Simulation summary

compound; system; functional; remark; result
monoclinic HfO₂(1̄11) hydroxylated to 2.3 OH/nm² at terminal sites and 2.3 OH/nm² at bridging sites; "reaction MoO2Cl2 → MoO2Cl* + Cl* at a full inhibitor layer of butanethiol (bound by BuSH + OH* → C4H9S* + H2O; 3.8 per nm²), less one molecule per cell,, 1.31 nm² supercell"; optB88-vdW//r2SCAN+rVV10; "not checked against measurements; in the adsorbed product the ligand only bridges to the surface"; adsorbed-product state energy with respect to the isolated reactants -1.72 eV
bare TiN(100); "reaction Mo(cht)(CO)3 → C10H7MoO3* + H* (by C-H scission, on the surface's metal atoms; Mo(cht)(CO)3 = tricarbonyl(cycloheptatriene)molybdenum) at a full inhibitor layer of 3-hexyne (bound by hexyne → C6H9* + ½ H2; 2.8 per nm²), 1.78 nm² cell"; r2SCAN+rVV10; "not checked against measurements; a product has no bond to the surface, and might desorb"; adsorbed-product state energy with respect to the isolated reactants 0.41 eV
methylated amorphous SiO2 (a model of SiOCH), with 2.8 Si-CH3 and 1.4 OH per nm², carrying the product of O-H* + CoCp(CO)2 → O-Co(CO)2* + CpH; reaction Co(CO)2* + H2 → Co(CO)(H2)* + CO (with the co-reactant's H-H bond parted), 1.45 nm² supercell; ωB97M-V//r2SCAN+rVV10; "not checked against measurements; a structure isn't fully relaxed; one patch of a glass that a learned potential made; the slab may have a lower form"; overall energy change of reaction from isolated reactants to isolated products 0.84 eV
W(110) surface covered by half a monolayer of oxygen on triply coordinated sites in a (2×1) pattern; reaction Mo(CO)6 → Mo(CO)5* + CO*, 1.13 nm² supercell; optB88-vdW//r2SCAN+rVV10; not checked against measurements; reaction energy from the separated reactants to the adsorbed products, with the surface annealed -1.04 eV
bare Ru(0001); "reaction Hf(NMe2)4 → Hf(NMe2)3* + NMe2* (Hf(NMe2)4 = tetrakis(dimethylamido)hafnium) at a full inhibitor layer of 1,2-ethanedithiol (bound by ethanedithiol → C2H5S2* + ½ H2; 3.2 per nm²), less one molecule per cell,, 1.57 nm² cell"; r2SCAN+rVV10; "not checked against measurements; the inhibitors move aside, over an unknown barrier"; adsorbed-product state energy with respect to the isolated reactants -0.45 eV
clean (111) surface of copper; "reaction TiBr4 → TiBr3* + Br* at a full inhibitor layer of aniline (bound by aniline → C6H6N* + ½ H2; 5.4 per nm²), less one molecule per cell,, 1.48 nm² supercell"; r2SCAN+rVV10; "not checked against measurements; includes a rearrangement of the surface; the inhibitors move aside, over an unknown barrier"; adsorbed-product state energy with respect to the isolated reactants -0.27 eV
Si₀.₅Ge₀.₅(100)(2×1) at 1 ML Cl coverage (one Cl on each dimer atom); reaction Cl* + Si3H8 → SiH3* + SiH2(SiH3)Cl, 1.22 nm² supercell; r2SCAN+rVV10; "not checked against measurements; one random arrangement of the alloy"; "adsorbed-product state energy with respect to the isolated reactants -0.77 eV; overall energy change of reaction from isolated reactants to isolated products -0.62 eV; product desorption energy 0.15 eV"